Calculated properties

At the DFT-PBEsol level, HfNbC2 (P4/mmm) shows a stiffness matrix element C13 of 119.0 GPa, a stiffness matrix element C33 of 632.3 GPa and a stiffness matrix element C44 of 181.1 GPa.